{"compound": "a shorted capacitor of wurtzite Al0.67Sc0.33N (0001) between Al(111) electrodes", "system": "8 cation planes thick, ordered alloy with zigzag chains of the rarer cation, fcc Al strained to fit the film, abrupt single-domain model, with 1/3 N added for each outermost cation at its top interface, polarized toward the top interface", "method": "PBEsol with a finer k-mesh on r²SCAN+rVV10 geometries", "remark": "not checked against measurements; an electrode reconstructed; an electrode reconstructed in the reference capacitor; includes any change in the interface's reconstruction", "energy relative to the stoichiometric interface (N2 reference at 0 K, uncorrected) [eV per N added]": -2.30}
{"compound": "polar Pca2_1 Hf0.5Zr0.5O2(001) slab between the (110) faces of two molybdenum electrodes shorted together", "system": "t = 8 cation layers, ordered alloy, bcc Mo strained to film, monodomain, abrupt interfaces, P = 0 for cubic fluorite, +1/2 N per outermost cation at top interface, P up (toward top)", "method": "LDA on r²SCAN+rVV10 geometries", "remark": "not checked against measurements; includes any change in the interface's reconstruction", "energy relative to the stoichiometric interface (N2 reference at 0 K, uncorrected) [eV per N added]": -2.55}
{"compound": "polar Pca2_1 Hf0.5Zr0.5O2(111) slab between the (0001) faces of two ruthenium electrodes shorted together", "system": "6 cation layers, ordered alloy, hcp Ru strained to match the film, abrupt interfaces, single domain, P referenced to cubic fluorite, 1/2 extra N per outermost cation at the top interface, P pointing away from that interface", "method": "r²SCAN+rVV10", "remark": "not checked against measurements; includes any change in the interface's reconstruction", "energy relative to the stoichiometric interface (N2 reference at 0 K, uncorrected) [eV per N added]": -0.49}
{"compound": "wurtzite Al0.67Sc0.33N(0001) film sandwiched between two Pt(111) electrodes under short-circuit boundary conditions", "system": "8 cation planes thick, ordered alloy with zigzag chains of the rarer cation, fcc Pt strained to fit the film, abrupt single-domain model, with 1/3 N added for each outermost cation at its top interface, polarized toward the top interface", "method": "PBEsol with a finer k-mesh on r²SCAN+rVV10 geometries", "remark": "not checked against measurements; includes any change in the interface's reconstruction", "energy relative to the stoichiometric interface (N2 reference at 0 K, uncorrected) [eV per N added]": 0.18}
{"compound": "wurtzite Al0.67Sc0.33N(0001) film sandwiched between two Mo(110) electrodes under short-circuit boundary conditions", "system": "8 cation planes thick, ordered alloy with zigzag chains of the rarer cation, bcc Mo strained to fit the film, abrupt single-domain model, with 1 N added for each outermost cation at its top interface, polarized away from the top interface", "method": "PBEsol with a finer k-mesh on r²SCAN+rVV10 geometries", "remark": "not checked against measurements; an electrode reconstructed; includes any change in the interface's reconstruction", "energy relative to the stoichiometric interface (N2 reference at 0 K, uncorrected) [eV per N added]": -0.73}